Relaxed structures from a DFT study of iPrOH adsorbed on bare hexagonal La2O3(0001)

They can include metastable forms and reference structures, such as a clean host or a free molecule. Learned potentials proposed many of the starting structures, and made any amorphous part.

A slab (C3H8La36O55), relaxed in r2SCAN+rVV10 with the first 45 atoms held:
102
Lattice="11.7859 0 0 -5.893 10.2069 0 0 0 31" pbc="T T F"
O 1.963 1.134 5
O 5.891 1.134 5
O 9.82 1.134 5
O -0.001 4.536 5
O 3.927 4.536 5
O 7.856 4.536 5
O -1.966 7.938 5
O 1.963 7.938 5
O 5.891 7.938 5
La -0.001 2.267 5.603
La 3.928 2.267 5.603
La 7.856 2.267 5.603
La -1.965 5.67 5.603
La 1.963 5.67 5.603
La 5.892 5.67 5.603
La -3.93 9.072 5.603
La -0.001 9.072 5.603
La 3.928 9.072 5.603
O 3.926 0 7.106
O 7.855 0 7.106
O 11.784 0 7.106
O 1.962 3.402 7.106
O 5.891 3.402 7.106
O 9.819 3.402 7.106
O -0.002 6.805 7.106
O 3.926 6.805 7.106
O 7.855 6.805 7.106
La 1.96 1.131 8.585
La 5.888 1.131 8.585
La 9.817 1.131 8.585
La -0.005 4.533 8.585
La 3.924 4.533 8.585
La 7.853 4.533 8.585
La -1.969 7.936 8.585
La 1.96 7.936 8.585
La 5.888 7.936 8.585
O -0.004 2.265 9.241
O 3.924 2.265 9.241
O 7.853 2.265 9.241
O -1.968 5.668 9.241
O 1.96 5.668 9.241
O 5.889 5.668 9.241
O -3.933 9.07 9.241
O -0.004 9.07 9.241
O 3.924 9.07 9.241
O 1.967 1.129 11.027
O 5.885 1.134 11.032
O 9.816 1.129 11.026
O -0.005 4.537 11.023
O 3.918 4.528 11.036
O 7.857 4.532 11.007
O -1.972 7.936 11.03
O 1.962 7.936 11.027
O 5.89 7.944 11.035
La 0.001 2.265 11.687
La 3.922 2.262 11.695
La 7.853 2.274 11.677
La -1.975 5.663 11.677
La 1.955 5.666 11.68
La 5.897 5.663 11.681
La -3.93 9.074 11.691
La -0.006 9.07 11.679
La 3.923 9.072 11.678
O 5.922 3.427 13.144
O 7.842 6.764 13.144
O -0.013 0.03 13.179
O 1.918 3.405 13.172
O 9.816 3.397 13.153
O -0.004 6.806 13.165
O 3.928 6.804 13.173
O -1.956 10.189 13.159
O 1.96 10.203 13.169
La 9.799 1.13 14.644
La -1.95 7.926 14.646
La 1.983 1.11 14.723
La 5.903 1.121 14.653
La 3.923 4.546 14.659
La 7.846 4.536 14.668
La -0.007 4.551 14.655
La 1.965 7.938 14.671
La 5.88 7.926 14.651
O 3.951 2.273 15.195
O -3.924 9.032 15.217
O -0.074 2.309 15.345
O 7.85 2.264 15.268
O -1.971 5.671 15.262
O 1.962 5.674 15.271
O 5.882 5.671 15.281
O 0.002 9.067 15.277
O 3.927 9.073 15.278
H 0.593 1.838 16.788
O 1.295 1.325 17.284
H 5.993 9.841 17.276
H -3.489 9.252 17.905
C 0.646 0.266 17.999
H 10.686 1.454 18.471
C -4.169 9.645 18.661
C -0.353 0.844 18.985
H -4.607 8.808 19.207
H 2.289 0.056 19.361
H 10.909 0.047 19.517
H 0.16 1.475 19.713

A slab (C3H8La36O55), relaxed in r2SCAN+rVV10 with the first 45 atoms held:
102
Lattice="11.7859 0 0 -5.893 10.2069 0 0 0 31" pbc="T T F"
O 1.963 1.134 5
O 5.891 1.134 5
O 9.82 1.134 5
O -0.001 4.536 5
O 3.927 4.536 5
O 7.856 4.536 5
O -1.966 7.938 5
O 1.963 7.938 5
O 5.891 7.938 5
La -0.001 2.267 5.603
La 3.928 2.267 5.603
La 7.856 2.267 5.603
La -1.965 5.67 5.603
La 1.963 5.67 5.603
La 5.892 5.67 5.603
La -3.93 9.072 5.603
La -0.001 9.072 5.603
La 3.928 9.072 5.603
O 3.926 0 7.106
O 7.855 0 7.106
O 11.784 0 7.106
O 1.962 3.402 7.106
O 5.891 3.402 7.106
O 9.819 3.402 7.106
O -0.002 6.805 7.106
O 3.926 6.805 7.106
O 7.855 6.805 7.106
La 1.96 1.131 8.585
La 5.888 1.131 8.585
La 9.817 1.131 8.585
La -0.005 4.533 8.585
La 3.924 4.533 8.585
La 7.853 4.533 8.585
La -1.969 7.936 8.585
La 1.96 7.936 8.585
La 5.888 7.936 8.585
O -0.004 2.265 9.241
O 3.924 2.265 9.241
O 7.853 2.265 9.241
O -1.968 5.668 9.241
O 1.96 5.668 9.241
O 5.889 5.668 9.241
O -3.933 9.07 9.241
O -0.004 9.07 9.241
O 3.924 9.07 9.241
O 1.956 1.123 11.028
O 5.893 1.131 11.021
O 9.816 1.136 11.024
O 0.004 4.53 11.035
O 3.921 4.538 11.028
O 7.851 4.525 11.007
O -1.973 7.947 11.04
O 1.957 7.934 11.027
O 5.895 7.939 11.035
La -0.004 2.258 11.689
La 3.922 2.261 11.686
La 7.852 2.269 11.678
La -1.978 5.664 11.681
La 1.962 5.669 11.678
La 5.899 5.662 11.676
La -3.936 9.074 11.698
La -0.003 9.076 11.681
La 3.924 9.075 11.679
O 7.862 6.734 13.135
O 3.955 0.049 13.176
O 11.743 0.009 13.155
O 1.991 3.384 13.183
O 5.882 3.397 13.156
O 9.805 3.42 13.151
O -0.014 6.803 13.172
O 3.928 6.814 13.169
O 1.965 10.199 13.163
La 3.928 4.546 14.647
La 5.859 7.922 14.643
La 1.943 1.119 14.725
La 5.898 1.132 14.661
La 9.808 1.123 14.653
La -0.005 4.541 14.651
La 7.858 4.54 14.668
La -1.952 7.924 14.656
La 1.958 7.938 14.669
O -3.947 9.027 15.149
O -0.029 2.273 15.25
O 7.857 2.267 15.262
O -1.96 5.669 15.286
O 1.958 5.67 15.265
O 5.887 5.669 15.272
O -0.002 9.068 15.273
O 3.918 9.069 15.288
O 3.991 2.317 15.364
H 3.308 1.85 16.879
O 2.596 1.272 17.262
H 0.985 3.424 17.468
H 0.049 1.156 17.925
H 2.618 3.862 18.009
C 1.717 3.301 18.27
C 2.015 1.823 18.45
C 0.766 1.018 18.739
H -4.888 10.164 18.818
H 1.307 3.73 19.186
H 2.734 1.692 19.27
H 0.302 1.344 19.671

A slab (C3H8La36O55), relaxed in r2SCAN+rVV10 with the first 45 atoms held:
102
Lattice="11.7859 0 0 -5.893 10.2069 0 0 0 31" pbc="T T F"
O 1.963 1.134 5
O 5.891 1.134 5
O 9.82 1.134 5
O -0.001 4.536 5
O 3.927 4.536 5
O 7.856 4.536 5
O -1.966 7.938 5
O 1.963 7.938 5
O 5.891 7.938 5
La -0.001 2.267 5.603
La 3.928 2.267 5.603
La 7.856 2.267 5.603
La -1.965 5.67 5.603
La 1.963 5.67 5.603
La 5.892 5.67 5.603
La -3.93 9.072 5.603
La -0.001 9.072 5.603
La 3.928 9.072 5.603
O 3.926 0 7.106
O 7.855 0 7.106
O 11.784 0 7.106
O 1.962 3.402 7.106
O 5.891 3.402 7.106
O 9.819 3.402 7.106
O -0.002 6.805 7.106
O 3.926 6.805 7.106
O 7.855 6.805 7.106
La 1.96 1.131 8.585
La 5.888 1.131 8.585
La 9.817 1.131 8.585
La -0.005 4.533 8.585
La 3.924 4.533 8.585
La 7.853 4.533 8.585
La -1.969 7.936 8.585
La 1.96 7.936 8.585
La 5.888 7.936 8.585
O -0.004 2.265 9.241
O 3.924 2.265 9.241
O 7.853 2.265 9.241
O -1.968 5.668 9.241
O 1.96 5.668 9.241
O 5.889 5.668 9.241
O -3.933 9.07 9.241
O -0.004 9.07 9.241
O 3.924 9.07 9.241
O 1.953 1.128 11.028
O 5.891 1.129 11.025
O 9.82 1.134 11.031
O 0.002 4.528 11.037
O 3.925 4.537 11.022
O 7.848 4.531 11.007
O -1.97 7.944 11.035
O 1.958 7.935 11.027
O 5.891 7.936 11.029
La -0.003 2.262 11.694
La 3.919 2.265 11.686
La 7.853 2.274 11.677
La -1.977 5.662 11.681
La 1.965 5.666 11.681
La 5.895 5.663 11.677
La -3.937 9.073 11.691
La -0.003 9.072 11.677
La 3.926 9.07 11.68
O 9.782 3.428 13.142
O 7.862 6.761 13.142
O 3.936 0.031 13.178
O 2.005 3.402 13.173
O 5.886 3.395 13.154
O -0.009 6.804 13.174
O 3.924 6.806 13.165
O 1.96 10.201 13.17
O 5.872 10.188 13.157
La 5.905 1.129 14.646
La -1.96 7.926 14.65
La 5.868 7.925 14.645
La 1.935 1.112 14.718
La 9.801 1.12 14.652
La -0.005 4.547 14.658
La 3.926 4.547 14.658
La 7.859 4.536 14.668
La 1.954 7.937 14.672
O -0.033 2.274 15.19
O -3.943 9.032 15.21
O 7.855 2.264 15.267
O -1.963 5.671 15.281
O 1.958 5.672 15.271
O 5.89 5.669 15.262
O -0.008 9.072 15.28
O 3.918 9.066 15.278
O 3.993 2.305 15.351
H 3.32 1.823 16.797
O 2.6 1.322 17.279
H -2.134 9.814 17.302
H -4.466 9.276 17.87
C 3.209 0.25 18.011
H 4.965 1.402 18.53
C -3.797 9.654 18.644
C 4.192 0.808 19.024
H -3.393 8.806 19.2
H 1.526 0.076 19.33
H 4.684 0.001 19.57
H 3.672 1.45 19.738

A slab (C3H8La36O55), relaxed in r2SCAN+rVV10 with the first 45 atoms held:
102
Lattice="11.7859 0 0 -5.893 10.2069 0 0 0 31" pbc="T T F"
O 1.963 1.134 5
O 5.891 1.134 5
O 9.82 1.134 5
O -0.001 4.536 5
O 3.927 4.536 5
O 7.856 4.536 5
O -1.966 7.938 5
O 1.963 7.938 5
O 5.891 7.938 5
La -0.001 2.267 5.603
La 3.928 2.267 5.603
La 7.856 2.267 5.603
La -1.965 5.67 5.603
La 1.963 5.67 5.603
La 5.892 5.67 5.603
La -3.93 9.072 5.603
La -0.001 9.072 5.603
La 3.928 9.072 5.603
O 3.926 0 7.106
O 7.855 0 7.106
O 11.784 0 7.106
O 1.962 3.402 7.106
O 5.891 3.402 7.106
O 9.819 3.402 7.106
O -0.002 6.805 7.106
O 3.926 6.805 7.106
O 7.855 6.805 7.106
La 1.96 1.131 8.585
La 5.888 1.131 8.585
La 9.817 1.131 8.585
La -0.005 4.533 8.585
La 3.924 4.533 8.585
La 7.853 4.533 8.585
La -1.969 7.936 8.585
La 1.96 7.936 8.585
La 5.888 7.936 8.585
O -0.004 2.265 9.241
O 3.924 2.265 9.241
O 7.853 2.265 9.241
O -1.968 5.668 9.241
O 1.96 5.668 9.241
O 5.889 5.668 9.241
O -3.933 9.07 9.241
O -0.004 9.07 9.241
O 3.924 9.07 9.241
O 1.95 1.132 11.028
O 5.891 1.127 11.028
O 9.823 1.135 11.035
O 0.003 4.524 11.04
O 3.926 4.538 11.02
O 7.844 4.536 11.006
O -1.967 7.945 11.035
O 1.957 7.934 11.027
O 5.892 7.932 11.023
La -0.003 2.261 11.698
La 3.92 2.266 11.685
La 7.853 2.278 11.677
La -1.977 5.662 11.68
La 1.967 5.666 11.681
La 5.891 5.665 11.678
La -3.939 9.073 11.689
La -0.002 9.071 11.678
La 3.929 9.067 11.678
O 9.76 3.443 13.134
O 3.928 0.03 13.183
O 2.022 3.399 13.176
O 5.883 3.395 13.156
O -0.008 6.793 13.172
O 3.922 6.809 13.163
O 7.864 6.782 13.152
O 1.972 10.201 13.169
O 5.879 10.163 13.153
La 5.901 1.128 14.648
La 9.789 1.112 14.642
La 1.941 1.125 14.72
La 3.93 4.541 14.661
La 7.861 4.535 14.668
La -0.007 4.555 14.656
La -1.963 7.932 14.651
La 1.961 7.933 14.669
La 5.877 7.932 14.653
O -0.05 2.275 15.144
O 7.853 2.264 15.272
O -1.963 5.675 15.287
O 1.96 5.67 15.273
O 5.892 5.671 15.261
O -3.938 9.046 15.251
O -0.003 9.067 15.267
O 3.92 9.065 15.288
O 4.002 2.296 15.363
H 3.247 1.948 16.883
O 2.382 1.633 17.255
H -2.465 9.366 17.482
H -4.905 9.695 17.883
H 4.614 0.351 18.055
C -2.223 10.06 18.291
C 2.539 0.853 18.446
C 1.208 0.178 18.702
H 0.409 0.919 18.759
H -2.08 9.488 19.209
H 2.767 1.539 19.273
H -4.662 9.822 19.636
